| Compound | Symmetry | System | Method | Remark | Isotropic ²³Na hyperfine coupling a [MHz] | Axial ²³Na hyperfine coupling b (A∥ = a + 2b) [MHz] |
|---|---|---|---|---|---|---|
| α-quartz SiO2 | P3221 | interstitial Na, charge 0, spin 1/2, about C1 symmetry, nucleus: Na with 6 O at 2.18 to 2.42 Å, part of the defect, 2.71 Å from the atom with the most spin | DD-PBE0 on HSE06 geometries | this charge is never the stable one; the isotropic part lacks core polarization | 5.57 | 0.46 |